When an O atom (bonded to 1 In, 1 Ga and 2 Zn; 3.98 Å from the defect) at an O vacancy holding one H (charge +1; as H on metal; the missing O was bonded to 2 Ga and 1 Zn; nearest metals Ga at 1.8 Å, Zn at 2.0 Å, Ga at 2.8 Å, Zn at 3.2 Å and In at 3.3 Å) in amorphous InGaZnO$_{4}$ (a-InGaZnO$_{4}$) is calculated with DFT-r2SCAN (remark: not checked against measurements; a learned potential made the glass; without the cell's charged background, about 0.2 eV higher per unit of positive charge; with the core hole its sign may differ), the initial-state O 1s core-level binding energy shift relative to the O average in the defect-free film is 0.20 eV and the initial-state chemical shift of the O 1s XPS binding energy from the same atom's defect-free value is 0.03 eV.